Q: What does r2SCAN give for an O atom (bonded to 3 In and 1 Ga; 3.99 Å from the defect) at interstitial H (charge +1; as a hydroxyl; nearest metals In at 2.5 Å, Ga at 2.6 Å, Zn at 2.6 Å, In at 2.6 Å and In at 2.7 Å) in amorphous In-Ga-Zn oxide (In:Ga:Zn = 3:1:1) (remark: such values missed their lab check; a learned potential made the glass)?
A: The ¹⁷O QCC (C_Q) is 1.48 MHz and the asymmetry parameter of the nuclear quadrupole interaction is 0.57.

Task: estimate the r2SCAN+rVV10 result for a free-standing La2O3 (10-11) thin film of 6 cation layers (hexagonal, P-3m1) (indexed using lattice parameters 3.9, 3.9 and 6.1 Å, 2×1 simulation cell, 3 HF per 55 Å² added to each of the two surfaces) (remark: not checked against measurements).
Answer: average Bader charge on the cations of cation plane 1, counting inwards from the surface (mean of the two sides) 2.17 e, average Bader charge on the cations of cation plane 2, counting inwards from the surface (mean of the two sides) 2.10 e and average Bader charge on the cations of cation plane 3, counting inwards from the surface (mean of the two sides) 2.08 e